HSE06 on r2SCAN geometries predicts that a Zn atom (neighbours O at 1.88, 1.97 and 1.99 Å; nearest metal Zn at 2.84 Å; 2.11 Å from the defect) at an O vacancy (charge +1; the missing O was bonded to 4 Zn; nearest metals Zn at 1.8 Å, Zn at 2.1 Å, Zn at 2.7 Å, Zn at 2.8 Å and Ga at 3.5 Å) in amorphous oxide with a metal composition of In:Ga:Zn = 1:3:6 (remark: a learned potential made the glass; this form is never the stable one in HSE06) has a N_s↑ − N_s↓ in the atom's PAW sphere of 0.052 electrons, an on-site p spin magnetisation within the PAW radius of 0.051 electrons and a n_d↑ − n_d↓ in the atom's PAW sphere of 0.007 electrons. r2SCAN+rVV10 gives Si-substituted HfO₂ with the tetragonal P42/nmc structure and an Si cation fraction of 6.25% (in-plane cell vectors of the polar phase's (001) plane scaled by -2% biaxial strain, own orientation of lowest energy, one special quasi-random Hf₃₀Si₂O₆₄ cell) (remark: the tetragonal cell is distorted, and is tetragonal only on average) a Z*(Si), mean of 3.90 e, a Z*(Hf), mean of 5.14 e and a Z*(O), mean of -2.53 e. DD-r2SCAN gives the (Al_Ga–V_O) defect complex in IGZO [No. 10] (ordered cation arrangement, at the O site with 2 Ga and 2 Zn nearest neighbours, mean distance 1.99 Å, net magnetization 1 μB in charge state +1 and 0 μB in charge state 0, metastable structure in charge state +1) (remark: one charge is never the lowest (negative U); the pair isn't bound at some charges; such values missed their lab check) a full width at half maximum of the emission band at 0 K for hole capture at charge 0 of 0.47 eV. r2SCAN+rVV10 gives AlN(10-10), with one NH2 on each top Al and one H on each top N, after replacing 4.3 NH2 per nm² by F (0.93 nm² cell) (remark: from a provisional projection) an average ICOHP of the F-Al bonds for added F coordinated to 1 Al of -7.56 eV and a mean ICOBI per F–Al bond, added F with 1 Al neighbors of 0.60. PBE0-D3(BJ) gives the gas-phase reaction SnF4(AsH3) → SnF4 + AsH3 a Sn-As bond length to the leaving ligand in the reactant of 2.819 Å, a total Wiberg-Mayer bond index to the leaving ligand of 0.42, a relaxed bond stiffness (inverse compliance) of the bond being cleaved of 46 N/m, a net Bader charge on the leaving group in the reactant of 0.23 e and a vertical bond dissociation energy, electronic energy only of 89 kJ mol⁻¹. a collision-limit estimate on PBE0-D3(BJ) gives the gas-phase reaction Rh(Me-amd)(C2H4)2 → Rh(Me-amd)(C2H4) + C2H4 (Me-amd: N,N'-dimethylacetamidinato) (remark: not checked against measurements) a log10 of an upper bound on the high-pressure rate constant in s⁻¹ at 200 °C of 0.8, a log10 of an upper bound on the high-pressure rate constant in s⁻¹ at 300 °C of 3.8 and a log10 of an upper bound on the high-pressure rate constant in s⁻¹ at 400 °C of 6.0. rev-vdW-DF2//r2SCAN+rVV10 predicts that the reaction Hhfac → hfac* + H* (by O-H scission, opening one of the surface's Si-O bonds; Hhfac = hexafluoroacetylacetone (enol)) on amorphous SiO₂ with 4.1×10¹⁴ OH/cm² (1.45 nm² supercell) (remark: not checked against measurements; one patch of a glass that a learned potential made; the slab has a lower form) has a reaction energy from the separated reactants to the adsorbed products of -0.02 eV. RPBE-D3//r2SCAN+rVV10 gives ZnEt2 adsorbed on amorphous Al2O3 with 7.2 F per nm² (molecular adsorption, coverage 0.45 nm⁻²) (remark: not checked against measurements; one small patch, and a learned potential made the glass; the surface is metastable, as it has a lower form; at best metastable, as a reacted form is lower in r2SCAN+rVV10; a bond of the surface opens) an adsorption energy (negative if bound) of -0.93 eV. PBEsol on HSE06 geometries gives the mean line of the regular Ga atoms inside the GaN in a stack of HfO₂-covered GaN(0001) (remark: one small model of the interface) a 1σ site-to-site variation in initial-state ΔBE(Ga 2p) of 0.06 eV. PBEsol gives La-doped wurtzite AlN with La on 33.3% of cation sites ((0001) layer biaxially strained by 0%, one Al₃₂La₁₆N₄₈ quasirandom cell, no configurational averaging) (remark: the same calculation in r2SCAN+rVV10 missed its lab check) an ion-clamped dielectric constant perpendicular to c of 6.69 and an ε_∞ parallel to c of 6.64. a collision-limit estimate on CCSD(T)//PBE0-D3(BJ) predicts that the gas-phase reaction ReO3Br → ReO3 + Br (remark: not checked against measurements) has a log10 of an upper bound on the high-pressure rate constant in s⁻¹ at 200 °C of -20.9, a log10 of an upper bound on the high-pressure rate constant in s⁻¹ at 300 °C of -14.3 and a log10 of an upper bound on the high-pressure rate constant in s⁻¹ at 400 °C of -9.7. r2SCAN gives Si substituting for Al at the NiAl(110)/Ta-terminated WC-type TaN(0001) coincidence interface (one impurity atom per 1.51 nm², near-coincidence match of 13:20 surface cells, in-plane rotation 16.1°, misfit accommodated by straining TaN 1.5% and -0.6%) (remark: this method missed its lab check; an idealized interface, with no sites tried inside the TaN; the host has moments that may be an artifact; the conductor would break within itself first) a change in Griffith work of interfacial separation per solute atom (Rice-Wang, negative if embrittling), solute on the NiAl fracture surface of 0.48 eV and a change in interfacial work of separation ΔW_sep per area, solute on the NiAl side after fracture of 0.05 J m-2. r2SCAN predicts that the (C_O–Ge_Ga) defect complex in beta-gallium(III) oxide [No. 12] (charge -1, at a 4-fold site of O and a 4-fold site of Ga, Cs symmetry, atom: the defect's C, with 1 Ge and 3 Ga as neighbours) has a highest single-atom vibrational wavenumber with all other atoms frozen of 913 cm⁻¹, a middle principal Einstein frequency of the atom with the rest of the lattice held fixed of 695 cm⁻¹ and a lowest vibrational wavenumber from the single-atom partial Hessian (all other atoms frozen) of 639 cm⁻¹. ωB97M-V//ωB97X-D3(BJ) gives gaseous RuCpMe(CO) (name: carbonyl(cyclopentadienyl)(methyl)ruthenium) a Ru(4d) character of the attached electron's orbital at the anion's equilibrium geometry of 60 %, a C(2p) character of the attached electron's orbital at the anion's equilibrium geometry of 30 % and an RMS radius of the excess-electron orbital in the relaxed anion of 1.8 Å. HSE06 gives DB_Ge (Ge2O back-bond configuration) with added Cl near the Al₂O₃/Ge(001) interface (distance from interface 1 0.8 Å, within Ge, upper (001) face adjoining Al₂O₃) (remark: one site in one model; shallow levels aren't counted; a lower structure may be missing) a charge state of lowest formation energy over the whole Ge band gap of 0.00 e. HSE06 predicts that a Cu_Zn center in wurtzite zinc(II) oxide [No. 186] (charge 0, spin 1/2, about Cs symmetry, nucleus: Zn with 4 O at 1.97 Å, 3.23 Å from the atom with the most spin) (remark: its structure isn't quite that of the measured centre) has a quadrupole coupling constant of ⁶⁷Zn of 1.16 MHz, a nuclear quadrupole coupling asymmetry η of 0.13, a spin-up minus spin-down electron count in the atom's Voronoi cell of 0.002 electrons, a spin-up minus spin-down p occupation in the atom's PAW sphere of 0.001 electrons and an atomic d spin population ρ_d (PAW sphere) of 0.001 electrons.